Simulation summary

compound, symmetry, case, theory, remark, result
Co3Mn, R-3m, "(0001) facet, 9.9 Å film", HSE06, -, electronic density of states near the Fermi level (within about 0.2 eV) 0.191 states/eV per atom; spin polarization ratio near the Fermi energy -7.27 %
SnRuCa, P4/nmm, "(100) facet, 6.8 Å film", PBEsol, -, surface energy γ 1.23 J m-2
Cu3SbSe4, I-42m, "Sb-site In, 1 in 4", PET-MAD-S 1.6 (machine-learned potential), -, ΔE_sub -1.30 eV
CoPd3Ni4, I4/mmm, -, SevenNet-l3i5 (machine-learned potential), -, shear modulus (VRH average) 64.61 GPa; VRH Young's modulus 174.5 GPa; c11 254.6 GPa; c12 153.8 GPa; c13 173.4 GPa; c33 234.8 GPa
NbBiBa2O6, C2/c, "Bi-site Zr, 1 in 4", r²SCAN, -, total magnetic moment per cell 1 μB; maximum site-projected spin moment 0.383 μB
ordered EuRhAl4Si0.5Ge1.5, I4mm, -, PBEsol, -, net spin moment 0.85 μB per atom
Zr3FeAl3Si2, P31m, "neutral Si vacancy, 27-atom cell", PBEsol, -, electronic density of states near the Fermi level (within about 0.4 eV) 0.613 states/eV per atom
TaSSe, -, "neutral S monovacancy in a sheet, 36-atom cell, from the pure elements", optB88-vdW, doubtful: it includes the strain energy of another functional's geometry, defect formation energy 2.51 eV